When the initial uptake of MoCl5 after the inhibitor trimethylamine (100 Pa; a layer with a one-molecule gap in each cell wherever it stays) on bare W(110) versus amorphous Si3N4 with 4.3 NH2 and 4.3 NH per nm² (precursor at 10 Pa) is calculated with transition-state theory on r²SCAN+rVV10 (no better than guessing on published processes) (remark: this method missed its lab check on sticking probabilities; first steps on ideal surfaces, not a film's selectivity; one patch of a glass that a learned potential made; the slab has a lower form; this approach missed its lab check on selectivity; uptake on Si3N4 may be too high; uptake on W(110) is rough), the orders of magnitude by which uptake on W(110) is faster than on Si3N4 at 250 °C is 0.0, the orders of magnitude by which uptake on W(110) is faster than on Si3N4 at 400 °C is 0.1 and the orders of magnitude by which uptake on W(110) is faster than on Si3N4 at 550 °C is 0.5.